crystal  symmetry  theory  result  experimental value
hexagonal Zr6GaGe  P-6m2  DFT-r2SCAN  density 6.982 g/cm³; mean distance to the nearest neighbour 2.997 Å; lattice constant a 6.132 Å; lattice constant c 5.037 Å; mean distance from the Ge site to its 12 nearest neighbours 3.057 Å  -
tetragonal Nb3IrNi2  P4/mmm  DFT-r2SCAN  density 11.06 g/cm³; mean distance to the nearest neighbour 2.716 Å; lattice constant a 2.795 Å; lattice constant c 11.30 Å; mean distance from the Ni site to its 12 nearest neighbours 2.735 Å  -
orthorhombic ordered In0.75Al0.25Sb  Pmm2  DFT-r2SCAN  density 5.299 g/cm³; mean distance to the nearest neighbour 2.756 Å; lattice constant a 4.567 Å; lattice constant b 9.138 Å; lattice constant c 6.446 Å; mean distance from the Sb site to its 4 nearest neighbours 2.797 Å  -
orthorhombic ZrRuSi  Pnma  DFT-r2SCAN  density 7.560 g/cm³; mean distance to the nearest neighbour 2.569 Å; lattice constant a 6.509 Å; lattice constant b 4.094 Å; lattice constant c 7.267 Å; mean distance from the Ru site to its 4 nearest neighbours 2.454 Å  -
trigonal MgTiTeO6  P312  DFT-PBEsol  density 4.861 g/cm³; mean distance to the nearest neighbour 1.965 Å; lattice constant a 5.075 Å; lattice constant c 4.531 Å; mean distance from the Ti site to its 6 nearest neighbours 1.960 Å  -
In3GaNP2As  Pm  DFT-r2SCAN  density 5.336 g/cm³; mean distance to the nearest neighbour 2.289 Å; lattice constant a 5.549 Å; lattice constant b 3.962 Å; lattice constant c 7.999 Å; β of the conventional cell 90.48 °  -
Ru4Al7In5  Cm  DFT-r2SCAN  density 6.340 g/cm³; mean distance to the nearest neighbour 2.555 Å; lattice constant a 9.802 Å; lattice constant b 9.718 Å; lattice constant c 6.422 Å; β of the conventional cell 91.53 °  -
tetragonal LaAgAlSi2  I4mm  DFT-r2SCAN  density 5.453 g/cm³; mean distance to the nearest neighbour 2.700 Å; lattice constant a 4.492 Å; lattice constant c 9.960 Å; mean distance from the Ag site to its 5 nearest neighbours 2.555 Å  -
tetragonal HgI  I4/mmm  rVV10  density 6.665 g/cm³; mean distance to the nearest neighbour 2.819 Å; lattice constant c 15.71 Å; mean distance from the Hg site to its 4 nearest neighbours 3.088 Å  density = 7.7 g/cm³ (tetragonal, 298 K), a = 4.93, c = 11.64 Å (D3_1 type)
rhombohedral RhAl4  R-3m  DFT-r2SCAN  density 4.586 g/cm³; mean distance to the nearest neighbour 2.626 Å; lattice constant a 2.896 Å; lattice constant c 31.53 Å; mean distance from the Rh site to its 12 nearest neighbours 2.715 Å  -
tetragonal CdMgPt2Al  I-4m2  DFT-r2SCAN  density 10.19 g/cm³; mean distance to the nearest neighbour 2.651 Å; lattice constant a 3.912 Å; lattice constant c 11.79 Å; mean distance from the Cd site to its 16 nearest neighbours 3.300 Å  -
tetragonal YVS4  I41/amd  DFT-r2SCAN  density 3.079 g/cm³; mean distance to the nearest neighbour 2.247 Å; lattice constant a 8.932 Å; lattice constant c 7.248 Å; mean distance from the S site to its first shell of neighbours 2.130 Å  -
tetragonal Zr2Sn  I4/mmm  DFT-r2SCAN  density 7.410 g/cm³; mean distance to the nearest neighbour 3.072 Å; lattice constant a 3.727 Å; lattice constant c 9.715 Å; mean distance from the Zr site to its 14 nearest neighbours 3.299 Å  -
Zn4STe3  Cm  DFT-r2SCAN  density 5.373 g/cm³; mean distance to the nearest neighbour 2.491 Å; lattice constant a 13.90 Å; lattice constant b 4.206 Å; lattice constant c 7.267 Å; β of the conventional cell 100.2 °  -
WMoSi2  Imm2  DFT-r2SCAN  density 9.423 g/cm³; mean distance to the nearest neighbour 2.510 Å; lattice constant a 3.127 Å; lattice constant b 6.980 Å; lattice constant c 5.425 Å; mean distance from the Mo site to its 12 nearest neighbours 2.821 Å  -
trigonal BaSr2O3  P-3m1  DFT-r2SCAN  density 5.400 g/cm³; mean distance to the nearest neighbour 2.625 Å; lattice constant a 3.731 Å; lattice constant c 9.195 Å; mean distance from the O site to its 6 nearest neighbours 2.645 Å  -
orthorhombic La2NiPdMn2Ge4  C222  DFT-PBEsol  density 7.743 g/cm³; mean distance to the nearest neighbour 2.575 Å; lattice constant a 5.940 Å; lattice constant b 10.24 Å; lattice constant c 5.945 Å; mean distance from Pd to its 4 nearest neighbours 2.529 Å  -
trigonal Ca2RuZn6  P-3m1  DFT-r2SCAN  density 5.902 g/cm³; mean distance to the nearest neighbour 2.664 Å; lattice constant a 5.662 Å; lattice constant c 5.812 Å; mean distance from the Ru site to its 6 nearest neighbours 2.557 Å  -
tetragonal Co3ZnAl2  P4/mmm  DFT-r2SCAN  density 7.263 g/cm³; mean distance to the nearest neighbour 2.434 Å; lattice constant a 2.825 Å; lattice constant c 8.485 Å; mean distance from the Zn site to its 8 nearest neighbours 2.467 Å  -
trigonal ordered CdS0.625Te0.375  P3m1  DFT-r2SCAN  density 5.192 g/cm³; mean distance to the nearest neighbour 2.623 Å; lattice constant a 4.342 Å; lattice constant c 28.26 Å; mean distance from the Cd site to its 4 nearest neighbours 2.662 Å  -
orthorhombic Fr4CuBr3  Cmmm  DFT-HSE06  density 4.635 g/cm³; mean distance to the nearest neighbour 3.753 Å; lattice constant a 10.69 Å; lattice constant b 15.07 Å; lattice constant c 5.320 Å; mean distance from the Cu site to its 6 nearest neighbours 3.798 Å  -
trigonal Ga2Al4P3N3  P3m1  DFT-r2SCAN  density 3.510 g/cm³; mean distance to the nearest neighbour 2.060 Å; lattice constant a 3.476 Å; lattice constant c 17.28 Å; mean distance from the N site to its 4 nearest neighbours 2.029 Å  -
monoclinic CaRu2S5O  Cm  DFT-PBEsol  density 4.817 g/cm³; mean distance to the nearest neighbour 2.155 Å; lattice constant a 6.234 Å; lattice constant b 10.42 Å; lattice constant c 4.445 Å; β of the conventional cell 91.97 °  -
rhombohedral ScLiSTe  R-3m  DFT-r2SCAN  density 3.897 g/cm³; mean distance to the nearest neighbour 2.646 Å; lattice constant a 4.333 Å; lattice constant c 33.27 Å; mean distance from the Sc site to its 4 nearest neighbours 2.596 Å  -
orthorhombic Li2GeSSe2  Cmc21  DFT-r2SCAN  density 3.372 g/cm³; mean distance to the nearest neighbour 2.366 Å; lattice constant a 12.37 Å; lattice constant b 7.035 Å; lattice constant c 6.259 Å; mean distance from the Li site to its 4 nearest neighbours 2.543 Å  -
CsKRb3F5  Cm  DFT-r2SCAN  density 3.850 g/cm³; mean distance to the nearest neighbour 2.755 Å; lattice constant a 13.28 Å; lattice constant b 3.988 Å; lattice constant c 9.796 Å; β of the conventional cell 119.5 °  -
trigonal ScCu2AlO4  P-3m1  DFT-r2SCAN  density 4.828 g/cm³; mean distance to the nearest neighbour 1.883 Å; lattice constant a 3.029 Å; lattice constant c 11.39 Å; mean distance from the Al site to its 6 nearest neighbours 1.973 Å  -
monoclinic Ag2Se3Mo3O16  C2  DFT-r2SCAN  density 4.886 g/cm³; mean distance to the nearest neighbour 1.783 Å; lattice constant a 10.18 Å; lattice constant b 11.59 Å; lattice constant c 7.313 Å; β of the conventional cell 128.3 °  -
orthorhombic LuTiNO2  I212121  DFT-r2SCAN  density 7.944 g/cm³; mean distance to the nearest neighbour 2.020 Å; lattice constant a 5.380 Å; lattice constant b 5.464 Å; lattice constant c 7.647 Å; mean distance from Lu to its 5 nearest neighbours 2.268 Å  -
monoclinic NaSnH  P21/m  DFT-HSE06  density 3.626 g/cm³; mean distance to the nearest neighbour 2.044 Å; lattice constant a 5.038 Å; lattice constant b 4.508 Å; lattice constant c 6.191 Å; β of the conventional cell 111.6 °  -
monoclinic Zr4Fe4AlGa  C2/m  DFT-r2SCAN  density 7.096 g/cm³; mean distance to the nearest neighbour 2.422 Å; lattice constant a 8.673 Å; lattice constant b 5.148 Å; lattice constant c 8.128 Å; β of the conventional cell 117.9 °  -
La4Hg3Ga  R-3m  DFT-r2SCAN  density 8.770 g/cm³; mean distance to the nearest neighbour 3.292 Å; lattice constant a 5.473 Å; lattice constant c 26.87 Å; mean distance from the Hg site to its 8 nearest neighbours 3.377 Å  -